DFT results

We ran DFT-r2SCAN on Cs$_{4}$Au$_{3}$ [No. 220] and found that its crystal density is 5.91 g cm⁻³, its decomposition energy ΔE$_{d}$ (compound minus competing phases) is 14 meV atom⁻¹, its cohesion energy is 2.17 eV per atom and its density of states at the Fermi energy is 1.10 per eV per atom.

We ran DFT-r2SCAN on La$_{2}$Pt$_{6}$Al [No. 166] and found that its crystal density is 14.27 g cm⁻³, its decomposition energy ΔE$_{d}$ (compound minus competing phases) is 91 meV atom⁻¹, its cohesion energy is 6.09 eV per atom and its density of states at the Fermi energy is 0.45 per eV per atom.